First-principles data

According to transition-state theory on r2SCAN+rVV10, pentakis(dimethylamido)tantalum adsorbed on a full inhibitor layer of (dimethylamino)trimethylsilane (bound by SiMe3(NMe2) + H* → SiC3H9* + C2H7N; 0.7 per nm²) on methylated amorphous SiO2 with 2.8 Si-CH3/nm² and 1.4 OH/nm² (model of SiOCH) (1.45 nm² supercell, gas pressure 10 Pa) (remark: not checked against measurements; one patch of a glass that a learned potential made; the slab may have a lower form; with estimated vibrations) has a log10 of the equilibrium fractional coverage of the molecular (non-dissociated) precursor state at 250 °C, ignoring its reactions of -9.0.